[r2SCAN with independent particles and HSE06's gap] rhombohedral LaSc(BO3)2 [No. 148]: Abbe number = 53.2, polarization anisotropy of the absorption onset = 0.06 eV, ion-clamped dielectric constant within the independent-particle approximation (IPA) = 3.22, maximum theoretical power conversion efficiency (PCE) of a solar absorber layer 500 nm thick = 0.0 %, linear absorption coefficient at a wavelength of 589 nm = 0.00 per μm
[r2SCAN with independent particles and HSE06's gap] rhombohedral CaTi(BO3)2 [No. 148]: Abbe number = 29.4, polarization anisotropy of the absorption onset = 0.02 eV, ion-clamped dielectric constant within the independent-particle approximation (IPA) = 3.58, maximum theoretical power conversion efficiency (PCE) of a solar absorber layer 500 nm thick = 0.0 %, linear absorption coefficient at a wavelength of 589 nm = 0.00 per μm
[r2SCAN with independent particles and HSE06's gap] α-Bi2O2(SeO3) [Aem2]: Abbe number = 24.1, polarization anisotropy of the absorption onset = 0.31 eV, ion-clamped dielectric constant within the independent-particle approximation (IPA) = 4.47, maximum theoretical power conversion efficiency (PCE) of a solar absorber layer 500 nm thick = 0.0 %, linear absorption coefficient at a wavelength of 589 nm = 0.00 per μm
[an independent-particle absorption spectrum (r2SCAN+rVV10, shifted to G0W0's gap)] rock-salt magnesium sulfide [No. 225]: Abbe number = 31.1, Δn(ω→0) in the IPA = 0.000, polarization anisotropy of the absorption onset = 0.00 eV, n(0) (IPA) = 2.16, ion-clamped dielectric constant within the independent-particle approximation (IPA) = 4.68, calculated energy of the absorption threshold above the fundamental gap = 0.96 eV [expt.: refractive index = 2.27 (halite structure, at 589 nm), electronic permittivity = 5.1 (rock salt)]
[r2SCAN with independent particles and HSE06's gap] tetragonal zirconium germanate [No. 88]: Abbe number = 46.0, polarization anisotropy of the absorption onset = 0.01 eV, ion-clamped dielectric constant within the independent-particle approximation (IPA) = 4.12, maximum theoretical power conversion efficiency (PCE) of a solar absorber layer 500 nm thick = 0.0 %, linear absorption coefficient at a wavelength of 589 nm = 0.00 per μm
[an independent-particle absorption spectrum (r2SCAN, shifted to HSE06's gap)] tetragonal copper gallium iodide (CuGaI4) [No. 82]: Abbe number = 10.4, Δn(ω→0) in the IPA = 0.029, polarization anisotropy of the absorption onset = 0.02 eV, n(0) (IPA) = 2.12, ion-clamped dielectric constant within the independent-particle approximation (IPA) = 4.47, calculated energy of the absorption threshold above the fundamental gap = 0.08 eV
[r2SCAN with independent particles and HSE06's gap] tetragonal rubidium magnesium hydride (Rb3MgH5) [No. 140]: Abbe number = 22.2, polarization anisotropy of the absorption onset = 0.00 eV, ion-clamped dielectric constant within the independent-particle approximation (IPA) = 2.64, maximum theoretical power conversion efficiency (PCE) of a solar absorber layer 500 nm thick = 0.0 %, linear absorption coefficient at a wavelength of 589 nm = 0.00 per μm
[r2SCAN with independent particles and HSE06's gap] calcium oxide: Abbe number = 43.2, polarization anisotropy of the absorption onset = 0.00 eV, ion-clamped dielectric constant within the independent-particle approximation (IPA) = 3.30, maximum theoretical power conversion efficiency (PCE) of a solar absorber layer 500 nm thick = 0.0 %, linear absorption coefficient at a wavelength of 589 nm = 0.00 per μm [expt.: electronic permittivity = 3.3 (rock-salt)]
[r2SCAN with independent particles and HSE06's gap] Ga7AlO12 [P-1]: Abbe number = 45.9, polarization anisotropy of the absorption onset = 0.69 eV, ion-clamped dielectric constant within the independent-particle approximation (IPA) = 3.39, maximum theoretical power conversion efficiency (PCE) of a solar absorber layer 500 nm thick = 0.0 %, linear absorption coefficient at a wavelength of 589 nm = 0.00 per μm
[r2SCAN with independent particles and HSE06's gap] monoclinic Mg3Te2Se [No. 9]: Abbe number = 13.6, polarization anisotropy of the absorption onset = 0.12 eV, ion-clamped dielectric constant within the independent-particle approximation (IPA) = 4.95, maximum theoretical power conversion efficiency (PCE) of a solar absorber layer 500 nm thick = 2.3 %, linear absorption coefficient at a wavelength of 589 nm = 0.00 per μm
[r2SCAN with independent particles and HSE06's gap] orthorhombic radium titanium oxide (RaTiO3) [No. 38]: Abbe number = 26.1, polarization anisotropy of the absorption onset = 0.06 eV, ion-clamped dielectric constant within the independent-particle approximation (IPA) = 4.67, maximum theoretical power conversion efficiency (PCE) of a solar absorber layer 500 nm thick = 0.0 %, linear absorption coefficient at a wavelength of 589 nm = 0.00 per μm
[r2SCAN with independent particles and HSE06's gap] tetragonal Zn5SeS4 [No. 82]: Abbe number = 18.4, polarization anisotropy of the absorption onset = 0.01 eV, ion-clamped dielectric constant within the independent-particle approximation (IPA) = 5.39, maximum theoretical power conversion efficiency (PCE) of a solar absorber layer 500 nm thick = 2.3 %, linear absorption coefficient at a wavelength of 589 nm = 0.00 per μm
[r2SCAN with independent particles and HSE06's gap] rhombohedral lanthanum titanium oxide (La4Ti3O12) [No. 148]: Abbe number = 28.2, polarization anisotropy of the absorption onset = 0.03 eV, ion-clamped dielectric constant within the independent-particle approximation (IPA) = 5.00, maximum theoretical power conversion efficiency (PCE) of a solar absorber layer 500 nm thick = 0.0 %, linear absorption coefficient at a wavelength of 589 nm = 0.00 per μm
[r2SCAN with independent particles and HSE06's gap] tetragonal scandium aluminum nitride (ScAl3N4) [No. 121]: Abbe number = 28.2, polarization anisotropy of the absorption onset = 0.26 eV, ion-clamped dielectric constant within the independent-particle approximation (IPA) = 4.67, maximum theoretical power conversion efficiency (PCE) of a solar absorber layer 500 nm thick = 0.0 %, linear absorption coefficient at a wavelength of 589 nm = 0.00 per μm